Within GGA-PBEsol, the band of the Si-O stretch of OH bonded to Si (mixed with the motion of the slab's own bonds; bend of OH bonded to Si; the higher in wavenumber of 2 such; 2 modes per cell) at the reacting site after the step O-H* + SiMe3(OEt) → O-SiMe2(OEt)* + CH4 on (101)-oriented alpha-cristobalite SiO₂ with 4.9 Q3 Si-OH surface sites per nm² (lateral cell size 1.6 nm²) (remark: not checked against measurements; the product may have lower forms; rough, from few k-points) is found to have an integrated IR absorption intensity per cell, summed over both in-plane polarisations of 140 km/mol.